{"compound": "the reaction N(CH3)2* → CH3NCH2* + H* on Mo(111)", "method": "harmonic transition-state theory on RPBE//rev-vdW-DF2", "log10(k1/s⁻¹), forward step, T = 200 °C": 6.9, "log10(k1/s⁻¹), forward step, T = 300 °C": 7.9, "log10(k1/s⁻¹), forward step, T = 400 °C": 8.6, "log10 of the site-normalized backward rate constant in s⁻¹ at unit coverages, 300 °C": 4.8}
{"compound": "elementary step cyclo[C(CHC)CH(O)CHCCHCH]* + O* -> cyclo[C(CHC)CH(O)CHCCCH]* + OH* on the Ru(10-11) surface", "method": "harmonic transition-state theory on r2SCAN+rVV10//rev-vdW-DF2", "remark": "the same calculation in rev-vdW-DF2 missed its lab check on barriers", "base-10 logarithm of the per-site forward rate constant in s⁻¹ at 200 °C and unit coverages": -6.9, "base-10 logarithm of the per-site forward rate constant in s⁻¹ at 300 °C and unit coverages": -3.4, "base-10 logarithm of the per-site forward rate constant in s⁻¹ at 400 °C and unit coverages": -1.0, "log10 of the site-normalized backward rate constant in s⁻¹ at unit coverages, 300 °C": 1.1}
{"compound": "the reaction CHCO* → CH* + CO* on Ir(111)", "method": "harmonic transition-state theory on r2SCAN+rVV10//rev-vdW-DF2", "remark": "the same calculation in rev-vdW-DF2 missed its lab check on barriers", "log10(k1/s⁻¹), forward step, T = 200 °C": 9.9, "log10(k1/s⁻¹), forward step, T = 300 °C": 10.5, "log10(k1/s⁻¹), forward step, T = 400 °C": 10.9, "log10 of the site-normalized backward rate constant in s⁻¹ at unit coverages, 300 °C": -3.3}
{"compound": "reaction Ni(CH2CHCH2)(Cp)* + H* → Ni(CH2CHCH2)* + CpH* on Al/Ni-terminated NiAl(110)", "method": "harmonic transition-state theory on r2SCAN+rVV10//rev-vdW-DF2", "remark": "the same calculation in rev-vdW-DF2 missed its lab check on barriers; the path may rise further; only an estimate, as no saddle converged", "base-10 logarithm of the per-site forward rate constant in s⁻¹ at 200 °C and unit coverages": -7.3, "base-10 logarithm of the per-site forward rate constant in s⁻¹ at 300 °C and unit coverages": -3.9, "base-10 logarithm of the per-site forward rate constant in s⁻¹ at 400 °C and unit coverages": -1.5, "log10 of the site-normalized backward rate constant in s⁻¹ at unit coverages, 300 °C": -7.5}